According to r2SCAN meta-GGA, NiCoFe2 (No. 10) has a net magnetization of 2.17 μB/atom.

At the r2SCAN+D4 level, ZnSe2O5 (C2/c) shows a net magnetization of 0.00 μB/atom.

At the r2SCAN meta-GGA level, Co2LuSi2 (No. 139) shows a net magnetization of 0.00 μB/atom.

According to HSE06 hybrid DFT, Mo2WO6 (No. 162) has a net magnetization of 0.00 μB/atom.

At the r2SCAN meta-GGA level, Ga2Ni4MnHf (No. 166) shows a net magnetization of 0.56 μB/atom.

At the r2SCAN meta-GGA level, NaCl-type NdO (remark: 4f moments left out) shows a net magnetization of 0.00 μB/atom.

According to r2SCAN meta-GGA, Sc2SCl2 (P-3m1) has a net magnetization of 0.00 μB/atom.

At the r2SCAN meta-GGA level, W3Mg2O8 (No. 186) shows a net magnetization of 0.00 μB/atom.

According to r2SCANh, WSrON2 (No. 7) has a net magnetization of 0.00 μB/atom.

According to DFT (PBEsol), Sc2BC2 (No. 139) has a net magnetization of 0.00 μB/atom.

According to r2SCAN meta-GGA, VAl2O5 (No. 15) has a net magnetization of 0.00 μB/atom.

At the r2SCAN+rVV10 level, SnGa2LiSb (No. 160) shows a net magnetization of 0.00 μB/atom.

According to r2SCAN+U, Fe2MnO5 (No. 9) has a net magnetization of 0.00 μB/atom.

According to r2SCAN+rVV10, ordered WSe1.5S0.5 (No. 187) has a net magnetization of 0.00 μB/atom.

At the HSE06 hybrid DFT level, WSrBa2O6 (No. 14) shows a net magnetization of 0.00 μB/atom.

According to r2SCAN meta-GGA, MgTb2Ge2 (No. 127) (remark: 4f moments left out) has a net magnetization of 0.00 μB/atom.

At the r2SCAN+rVV10 level, InZn2PS2 (No. 44) shows a net magnetization of 0.00 μB/atom.

According to r2SCAN meta-GGA, Re2WHfN6 (No. 20) has a net magnetization of 0.00 μB/atom.

According to HSE06 hybrid DFT, SnBaGeSbAs (No. 77) has a net magnetization of 0.00 μB/atom.

According to r2SCAN meta-GGA, Mg5Sr (No. 191) has a net magnetization of 0.00 μB/atom.

According to r2SCAN+rVV10, BeHfAs (No. 187) has a net magnetization of 0.00 μB/atom.

According to r2SCANh, ordered ZnI2.5Cl0.5 (No. 5) has a net magnetization of 0.00 μB/atom.

At the r2SCAN meta-GGA level, ZrZnLa3Se7 (No. 173) shows a net magnetization of 0.00 μB/atom.

According to r2SCAN meta-GGA, AlCr4B4 (No. 71) has a net magnetization of 0.00 μB/atom.

According to r2SCAN meta-GGA, Ga5InN6 (No. 26) has a net magnetization of 0.00 μB/atom.

According to r2SCAN meta-GGA, TaRbN2 (No. 33) has a net magnetization of 0.00 μB/atom.

At the r2SCANh level, TaON (No. 29) shows a net magnetization of 0.00 μB/atom.

According to r2SCAN meta-GGA, ThSc2O4 (No. 63) has a net magnetization of 0.00 μB/atom.

At the r2SCAN+rVV10 level, ZnCl2 (No. 72) shows a net magnetization of 0.00 μB/atom.

At the r2SCAN meta-GGA level, YSc3Tc8 (P3m1) shows a net magnetization of 0.00 μB/atom.

At the HSE06 hybrid DFT level, ordered Ge0.75Si0.25O2 (No. 65) shows a net magnetization of 0.00 μB/atom.

According to r2SCAN meta-GGA, V3CrN4 (No. 187) has a net magnetization of 0.00 μB/atom.